Computed values

Lu-site Hf (site 2 of 2) in X1-lutetium monosilicate (1 in 8) was studied in HSE (remark: doubtful: differences from other cells or methods may come from unequal k-meshes, smearings or other settings), where its maximum local spin moment equals 0.277 μB.
Within PBEsol+DMFT, Co substituting for Ru in RuIr3 [P63/mmc] (1 in 6) is found to have a largest local d moment surviving at long times in the paramagnet of 0.696 μB and a largest instantaneous d-electron local moment of 1.629 μB.
Within HSE12, the BaPt<sub>4</sub>In<sub>6</sub> (001) surface [I-42m] (10.0 Å film) (remark: doubtful: it includes the strain energy of another functional's geometry) is found to have a specific surface energy of 1.16 J/m2.
the FeCo<sub>5</sub>Zn<sub>2</sub> (100) surface [I4/mmm] (3.9 Å film) was studied in GGA-PBEsol, where its electronic density of states near the Fermi level (within about 0.2 eV) equals 1.118 states/eV per atom, its spin polarization around the Fermi energy equals -72.72 % and its maximum local spin moment equals 2.853 μB.